We ran WC on a (10$\bar{1}$0)-oriented hP6-WB$_{2}$ surface (slab thickness = 10.1 Å) and found that its calculated band gap is 0.00 eV.